DFT results

Formula, Symmetry, Method, Result
Ge3La2Rh4Zr, P-4m2, DFT (r2SCAN), number of electrons in occupied 5d states per La atom 2.1; normalized first moment of the occupied La 5d projected density of states about EF -2.51 eV; number of electrons in occupied 4f states per La atom 0.2; normalized first moment of the occupied La 4f projected density of states about EF -1.95 eV; number of electrons in occupied 4d states per Zr atom 2.9; normalized first moment of the occupied Zr 4d projected density of states about EF -2.55 eV
AuKPSSe2, C2/m, r2SCAN+rVV10, number of electrons in occupied 3p states per K atom 6.0; K 3p-band center vs. VBM (occupied states) -13.51 eV; number of electrons in occupied 5d states per Au atom 9.6; Au 5d-band center vs. VBM (occupied states) -3.23 eV; number of electrons in occupied 3p states per P atom 3.0; number of electrons in occupied 4p states per Se atom 4.5
AlCuNiZn, P4mm, DFT (r2SCAN), number of electrons in occupied 3d states per Ni atom 9.0; normalized first moment of the occupied Ni 3d projected density of states about EF -2.11 eV; number of electrons in occupied 3d states per Cu atom 9.8; normalized first moment of the occupied Cu 3d projected density of states about EF -3.80 eV; number of electrons in occupied 3d states per Zn atom 10; normalized first moment of the occupied Zn 3d projected density of states about EF -7.66 eV
C2Fe2La2N, C2/m, DFT (r2SCAN), number of electrons in occupied 5d states per La atom 1.9; normalized first moment of the occupied La 5d projected density of states about EF -3.06 eV; number of electrons in occupied 4f states per La atom 0.2; normalized first moment of the occupied La 4f projected density of states about EF -2.13 eV; number of electrons in occupied 3d states per Fe atom 6.5; normalized first moment of the occupied Fe 3d projected density of states about EF -3.04 eV
Al4La3Zn2, C2/m, DFT (r2SCAN), number of electrons in occupied 5d states per La atom 2.3; normalized first moment of the occupied La 5d projected density of states about EF -1.76 eV; number of electrons in occupied 4f states per La atom 0.1; normalized first moment of the occupied La 4f projected density of states about EF -1.25 eV; number of electrons in occupied 3d states per Zn atom 9.9; normalized first moment of the occupied Zn 3d projected density of states about EF -7.19 eV
BaMnO2Se, Cmcm, DFT (r2SCAN), number of electrons in occupied 4p states per Se atom 4.9; Se 4p-band center vs. VBM (occupied states) -1.37 eV
C11H12N4S2, P-1, r2SCAN+rVV10, number of electrons in occupied 3p states per S atom 4.1; S 3p-band center vs. VBM (occupied states) -2.38 eV
GaGeNSr2, P21/m, DFT (r2SCAN), number of electrons in occupied 4s states per Ga atom 1.1; Ga 4s-band center vs. VBM (occupied states) -7.06 eV; number of electrons in occupied 4p states per Ga atom 1.9; Ga 4p-band center vs. VBM (occupied states) -3.57 eV; number of electrons in occupied 4s states per Ge atom 1.5; Ge 4s-band center vs. VBM (occupied states) -8.08 eV
AlCuSc2, Fm-3m, DFT (r2SCAN), number of electrons in occupied 3d states per Sc atom 1.9; normalized first moment of the occupied Sc 3d projected density of states about EF -1.78 eV; number of electrons in occupied 3d states per Cu atom 9.7; normalized first moment of the occupied Cu 3d projected density of states about EF -3.09 eV; number of electrons in occupied 3p states per Al atom 2.9; normalized first moment of the occupied Al 3p projected density of states about EF -2.07 eV
Rb3AuGe4, Pmmn, DFT (r2SCAN), number of electrons in occupied 4p states per Ge atom 2.9; Ge 4p-band center vs. VBM (occupied states) -2.01 eV
As2Co2O8Sr, R-3, r2SCAN+U, number of electrons in occupied 2p states per O atom 5.1; O 2p-band center vs. VBM (occupied states) -3.37 eV
AlAuGaTi, Pmmm, DFT (r2SCAN), number of electrons in occupied 3d states per Ti atom 3.1; normalized first moment of the occupied Ti 3d projected density of states about EF -1.74 eV; number of electrons in occupied 5d states per Au atom 9.5; normalized first moment of the occupied Au 5d projected density of states about EF -5.64 eV; number of electrons in occupied 4s states per Ga atom 1.1; normalized first moment of the occupied Ga 4s projected density of states about EF -7.02 eV
AsAu2Ba2Sb, P-6m2, r2SCAN+rVV10, number of electrons in occupied 5p states per Ba atom 6.0; normalized first moment of the occupied Ba 5p projected density of states about EF -14.06 eV; number of electrons in occupied 5d states per Au atom 9.7; normalized first moment of the occupied Au 5d projected density of states about EF -5.05 eV; number of electrons in occupied 5s states per Sb atom 1.7; normalized first moment of the occupied Sb 5s projected density of states about EF -9.70 eV
CsNaPRb, P-3m1, r2SCAN+rVV10, number of electrons in occupied 5p states per Cs atom 5.9; Cs 5p-band center vs. VBM (occupied states) -9.61 eV; number of electrons in occupied 4p states per Rb atom 6.0; Rb 4p-band center vs. VBM (occupied states) -12.00 eV; number of electrons in occupied 3p states per P atom 4.8; P 3p-band center vs. VBM (occupied states) -0.34 eV
Ga2IrLi4Rh, P-4m2, DFT (r2SCAN), number of electrons in occupied 4d states per Rh atom 8.7; normalized first moment of the occupied Rh 4d projected density of states about EF -2.13 eV; number of electrons in occupied 5d states per Ir atom 8.3; normalized first moment of the occupied Ir 5d projected density of states about EF -2.36 eV; number of electrons in occupied 4s states per Ga atom 1.3; normalized first moment of the occupied Ga 4s projected density of states about EF -6.86 eV
IrSr4Zn3, Pmm2, DFT (r2SCAN), number of electrons in occupied 5d states per Ir atom 8.8; normalized first moment of the occupied Ir 5d projected density of states about EF -1.78 eV; number of electrons in occupied 3d states per Zn atom 10; normalized first moment of the occupied Zn 3d projected density of states about EF -7.28 eV